Calculated properties

Al<sub>2</sub>Pt (Fm-3m, #225), 0.2 atomic percent excess platinum by RPBE + transition-state theory with r2SCAN vibrations (remark: the same calculation in r2SCAN missed its lab check on diffusion in compounds; a lower path may exist) -> local Arrhenius slope at 300 °C, as an activation energy, of the net-transport (not tracer) diffusivity of Al 2.03 eV, base-10 logarithm of the net-transport diffusion coefficient of aluminum, as distinct from its tracer value, in cm²/s at 100 °C -28.0, base-10 logarithm of the net-transport diffusion coefficient of aluminum, as distinct from its tracer value, in cm²/s at 300 °C -18.4, base-10 logarithm of the net-transport diffusion coefficient of aluminum, as distinct from its tracer value, in cm²/s at 400 °C -15.8
Al<sub>3</sub>Ni<sub>5</sub> (Cmmm, #65), off-stoichiometric with 0.2 at% extra Al, axes chosen so that a < b by PBEsol + transition-state theory with r2SCAN vibrations (remark: the same calculation in r2SCAN missed its lab check on diffusion in compounds; a lower path may exist) -> -d ln D/d(1/k<sub>BT</sub>) at 300 °C, D being the net-transport (not tracer) diffusivity of Al along a 3.04 eV, log₁₀(D<sub>a</sub> / cm² s⁻¹) for net Al transport at 100 °C (non-tracer) -44.2, log₁₀(D<sub>a</sub> / cm² s⁻¹) for net Al transport at 300 °C (non-tracer) -29.9, log₁₀(D<sub>a</sub> / cm² s⁻¹) for net Al transport at 400 °C (non-tracer) -25.9
AlCu (C2/m, #12), Al-rich by 0.2 at.%, β = 125° by r2SCAN + transition-state theory with r2SCAN vibrations (remark: this method missed its lab check on diffusion in compounds; leaves out a mechanism that could be faster; a lower path may exist) -> Arrhenius activation energy of the c-axis mass-transport diffusion coefficient of Al (not the tracer coefficient) at 300 °C 1.91 eV, lg D of Al parallel to c at 100 °C, mass-transport diffusivity rather than tracer diffusivity, D in cm² s⁻¹ -26.5, lg D of Al parallel to c at 300 °C, mass-transport diffusivity rather than tracer diffusivity, D in cm² s⁻¹ -17.8, lg D of Al parallel to c at 400 °C, mass-transport diffusivity rather than tracer diffusivity, D in cm² s⁻¹ -15.3, pre-exponential factor of the net-transport (non-tracer) diffusion coefficient of Al along the c axis 0.1 cm²/s, c-axis diffusion activation volume of Al for net transport, not tracer diffusion -0.29 atomic volumes
Al<sub>3</sub>Ru<sub>2</sub> (I4/mmm, #139), ideal stoichiometry by RPBE + transition-state theory with r2SCAN vibrations (remark: the same calculation in r2SCAN missed its lab check on diffusion in compounds; uses lower magnetic states in which it wasn't relaxed; a lower path may exist) -> E<sub>a</sub>(Al, ⊥ c, 300 °C) for net transport, non-tracer 2.79 eV, log10 of the mass-transport (not tracer) diffusion coefficient of Al in cm²/s at 100 °C in the basal plane -39.0, log10 of the mass-transport (not tracer) diffusion coefficient of Al in cm²/s at 300 °C in the basal plane -25.9, log10 of the mass-transport (not tracer) diffusion coefficient of Al in cm²/s at 400 °C in the basal plane -22.2